## α-quartz SiO₂ (P3₂21), tin-sulfur pair (Sn_Si–S_O), charge +1, spin 1/2, about C1 symmetry, nucleus: S with 1 Si at 2.17 Å and 1 Sn at 2.45 Å, part of the defect and with the most spin
DD-PBE0 on HSE06 geometries results
remark: the isotropic part lacks core polarization
isotropic hyperfine parameter a for ³³S: 27.4 MHz
dipolar part T of the ³³S hyperfine tensor (A∥ = A_iso + 2T): 86.1 MHz

## m-HfO₂, sulfur-sulfur pair (S_O–S_O), charge -1, spin 1/2, on the O site with 3 Hf at a mean 2.08 Å and the O site with 3 Hf at a mean 2.08 Å, about C1 symmetry, nucleus: S with 4 Hf at 2.40 to 3.09 Å and 1 O at 2.72 Å, part of the defect, 2.41 Å from the atom with the most spin
PBEsol on HSE06 geometries results
remark: the isotropic part lacks core polarization
isotropic hyperfine parameter a for ³³S: 2.93 MHz
dipolar part T of the ³³S hyperfine tensor (A∥ = A_iso + 2T): -0.26 MHz

## MgO (Fm-3m), S on O's site, charge +3, spin 1/2, about C1 symmetry, nucleus: S with 1 O at 1.69 Å and 6 Mg at 2.20 to 2.74 Å, part of the defect and with the most spin
HSE06 results
remark: this charge is never the stable one; the isotropic part lacks core polarization
isotropic hyperfine parameter a for ³³S: 30.1 MHz
dipolar part T of the ³³S hyperfine tensor (A∥ = A_iso + 2T): 48.2 MHz

## 4H-SiC, sulfur-boron pair (S_C–B_Si), 4H polytype, charge 0, spin 1/2, on the hexagonal site of C and the hexagonal site of Si, about Cs symmetry, nucleus: S with 1 B at 2.09 Å and 3 Si at 2.18 to 2.23 Å, part of the defect, 2.23 Å from the atom with the most spin
r2SCAN on HSE06 geometries results
remark: the cell is far too small for this state; sensitive to the k-mesh; the isotropic part lacks core polarization
isotropic hyperfine parameter a for ³³S: 49.3 MHz
dipolar part T of the ³³S hyperfine tensor (A∥ = A_iso + 2T): 1.66 MHz

## wurtzite GaN (P6₃mc), vacancy-sulfur pair (V_Ga–S_N), charge -1, spin 1/2, about C1 symmetry, nucleus: S with 3 Ga at 2.24 to 2.27 Å, part of the defect, 3.08 Å from the atom with the most spin
DD-PBE0 on HSE06 geometries results
remark: the isotropic part lacks core polarization
isotropic hyperfine parameter a for ³³S: 14.9 MHz
dipolar part T of the ³³S hyperfine tensor (A∥ = A_iso + 2T): 2.61 MHz

## diamond (C), sulfur-nitrogen pair (S_C–N_C), charge 0, spin 1/2, about Cs symmetry, nucleus: S with 3 C at 1.67 to 1.77 Å, part of the defect and with the most spin
r2SCAN on HSE06 geometries results
remark: this charge is never the stable one; the isotropic part lacks core polarization
isotropic hyperfine parameter a for ³³S: 11.7 MHz
dipolar part T of the ³³S hyperfine tensor (A∥ = A_iso + 2T): 20.8 MHz

## wurtzite AlN, sulfur on the nitrogen site, charge 0, spin 1/2, about Cs symmetry, nucleus: S with 4 Al at 2.21 to 2.31 Å, part of the defect, 2.31 Å from the atom with the most spin
DD-PBE0 on HSE06 geometries results
remark: the isotropic part lacks core polarization
isotropic hyperfine parameter a for ³³S: -0.60 MHz
dipolar part T of the ³³S hyperfine tensor (A∥ = A_iso + 2T): 0.09 MHz